Simulation summary

Q: What does PBEsol give for PtPdNiSi (space group Pmc21)?
A: The density is 11.91 g/cm³, the mean nearest-neighbor separation is 2.348 Å, the unit-cell edge length a is 2.750 Å, the b-axis length is 7.115 Å, the c-axis lattice parameter is 5.536 Å and the mean Ni-site bond distance (CN = 8) is 2.511 Å.

Measurements on LiMgN (antifluorite type) find a density of 2.41 g/cm³.
Task: estimate the PBEsol result for tetragonal lithium magnesium nitride (LiMgN) (space group P42/mmc, no. 131).
Answer: density 2.432 g/cm³, mean nearest-neighbor separation 2.157 Å, unit-cell edge length a 3.487 Å, c-axis lattice parameter 5.081 Å and mean Mg-site bond distance (CN = 3) 2.157 Å

Task: estimate the PBEsol result for tetragonal Y-Sc-Au-Ga compound YScAuGa (space group P-42m, no. 111).
Answer: density 8.083 g/cm³, mean nearest-neighbor separation 2.972 Å, unit-cell edge length a 6.874 Å and c-axis lattice parameter 6.967 Å

Task: estimate the PBE result for rhombohedral silver chloride (Ag2Cl3) (space group R-3c, no. 167).
Answer: density 4.533 g/cm³, mean nearest-neighbor separation 2.654 Å, unit-cell edge length a 6.680 Å, c-axis lattice parameter 18.32 Å and mean Cl-site bond distance (CN = 4) 2.685 Å

Q: What does PBEsol give for trigonal Be3Cd3SSe5 (space group P3m1, no. 156)?
A: The density is 5.042 g/cm³, the mean nearest-neighbor separation is 2.322 Å, the unit-cell edge length a is 3.894 Å, the c-axis lattice parameter is 19.84 Å and the mean Be-site bond distance (CN = 4) is 2.301 Å.

Q: What does r2SCAN give for MgCd2ZnSe4 (space group Pm)?
A: The density is 4.916 g/cm³ and the mean nearest-neighbor separation is 2.534 Å.

Q: What does PBE give for Li2Cu2SnS4 (space group I-42m)?
A: The density is 3.548 g/cm³, the mean nearest-neighbor separation is 2.430 Å, the unit-cell edge length a is 5.884 Å, the c-axis lattice parameter is 10.49 Å and the mean Sn-site bond distance (CN = 4) is 2.465 Å.

As measured, NiSi2 (Fm-3m) has a density of 4.86 g/cm³.
Task: estimate the PBEsol result for tetragonal nickel silicide (NiSi2) (space group I4/mcm, no. 140).
Answer: density 5.221 g/cm³, mean nearest-neighbor separation 2.404 Å, unit-cell edge length a 5.498 Å, c-axis lattice parameter 4.834 Å and mean Ni-site bond distance (CN = 10) 2.407 Å

Task: estimate the r2SCAN+rVV10 result for trigonal ordered Sn1.5Si0.5C (space group P3m1, no. 156).
Answer: density 6.016 g/cm³, mean nearest-neighbor separation 2.124 Å, unit-cell edge length a 3.253 Å, c-axis lattice parameter 12.30 Å and average Sn-site bond length (first coordination sphere) 2.421 Å

Experiment gives unstrained AlRu (B2, Pm-3m) a density of 7.95 g/cm³.
Q: What does PBE give for CsCl-type AlRu (uniaxial strain ε = +2.4% along [110])?
A: The density is 7.755 g/cm³, the mean nearest-neighbor separation is 2.588 Å, the shortest bond length from Ru to its first coordination sphere is 2.588 Å, the longest Ru–X distance (X = first-shell neighbor) is 2.635 Å and the mean transverse strain ε_trans is -0.598 %.

Task: estimate the PBEsol result for hexagonal tantalum carbide (Ta5C3) (space group P63/mcm, no. 193).
Answer: density 15.90 g/cm³, mean nearest-neighbor separation 2.308 Å, unit-cell edge length a 6.688 Å, c-axis lattice parameter 5.072 Å and mean C-site bond distance (CN = 11) 2.545 Å

Q: What does PBE give for orthorhombic Nb-Rh-Cu-Al compound NbRh2CuAl8 (space group Cmmm, no. 65)?
A: The density is 4.441 g/cm³, the mean nearest-neighbor separation is 2.589 Å, the unit-cell edge length a is 5.588 Å, the b-axis length is 8.848 Å, the c-axis lattice parameter is 8.745 Å and the mean Nb-site bond distance (CN = 10) is 2.657 Å.